Zr₃S₂Se₄, V_Zr× (next to 4 S and 2 Se) in a sheet, supercell of 27 atoms / DFT-r2SCAN (remark: doubtful) / electron affinity: 4.75 eV
AcCN₂F (010) surface (No. 11), t_film = 8.2 Å / HISS / electron affinity: 0.95 eV
SrVZnF6 (P312), (11-20) surface, 8.1 Å film / vdW-DF-cx / electron affinity: 2.52 eV
RbKSe5 (Cm), (010) surface, 12.6 Å film / HLE16 (remark: doubtful: the cells may differ in a second way, such as a distortion that only some of them made, so their differences needn't come from the stated change) / electron affinity: 4.44 eV
GaCaLiF₆ (112̄0) surface (No. 149), t_film = 5.1 Å / DFT-r2SCAN / electron affinity: 2.58 eV
VPt2S3Se3 (Cm), sheet, 2 layers / HSE06+D3(BJ) (remark: doubtful: this k-mesh is coarse for a metal) / electron affinity: 4.70 eV
CdLiRbS₂ (010) surface (No. 12), t_film = 6.3 Å / r2SCAN+D3(BJ)-ATM / electron affinity: 2.93 eV
La₄N₂O₃ (010) surface (No. 12), t_film = 7.3 Å / DFT (LDA) / electron affinity: 1.95 eV
tetragonal yttrium niobate (101) surface (No. 88), t_film = 4.7 Å / DFT-PBEsol / electron affinity: 2.11 eV
orthorhombic bismuth fluoride (100) surface, t_film = 6.5 Å / DFT-r2SCAN / electron affinity: 2.69 eV
Sn3S4Se2, neutral Sn vacancy in a sheet, 36-atom cell / DFT (LDA) (remark: doubtful) / electron affinity: 5.35 eV
Na₂CsF₃ (010) surface (No. 71), t_film = 11.4 Å / DFT (LDA) / electron affinity: 1.39 eV